Simulation summary

Formula; Symmetry; System; Method; Result
Hg₃CdMgO₅; P1, No. 1; -; r²SCAN; "density 8.571 g/cm³; lattice constant a 5.311 Å; lattice constant c 6.250 Å; mean distance from Cd to its 4 nearest neighbours 2.191 Å; mean distance from Hg to its 4 nearest neighbours 2.331 Å"
RbK3N4F2; Cm; -; GGA-PBEsol; density of states within about 0.2 eV of the Fermi level 0.465 states/eV per atom
VHf₂Se₄Te₂; P3m1, No. 156; -; HSE; "density of states within about 0.2 eV of the Fermi level 0.183 states/eV per atom; spin polarisation near the Fermi level 47.31 %; largest spin moment on one atom 1.831 μB"
tetragonal ZrO₂; -; +4.5% shear strain between [100] and [001]; GGA-PBEsol; "energy relative to the unstrained cell 2.328 meV/atom; shear stress 1.436 GPa"
Rb₄ClBr₃; Pm-3m, No. 221; -; HSE06+BSE; refractive index at 589 nm with excitons 1.759
SnSiSe₃; R-3, No. 148; -; GGA-PBEsol; "density 5.253 g/cm³; mean distance to the nearest neighbour 2.523 Å; lattice constant a 6.454 Å; lattice constant c 20.17 Å; mean distance from Si to its 6 nearest neighbours 2.465 Å"
Ag4SnIn; P4/mmm; -; r²SCAN; volume 19.5 Å³ per atom
MgS; R3m, No. 160; -; HSE; theoretical smallest direct gap 4.531 eV
Au₂YAs₂; P-3m1, No. 164; -; WC; density of states within about 0.2 eV of the Fermi level 0.310 states/eV per atom
Zn₃CdS₄; Amm2, No. 38; -; r2SCAN+D3(BJ); "mean electronic relative permittivity 5.473; long-wavelength refractive index (mean over directions) 2.339"
GeSiN₂O; Cm, No. 8; +1.5% biaxial strain in the (001) plane; r²SCAN; "energy relative to the unstrained cell 4.712 meV/atom; mean in-plane stress, positive in tension 4.157 GPa"
CdRb₂F₂Cl₂; I4/mmm, No. 139; -; HSE; theoretical smallest direct gap 5.554 eV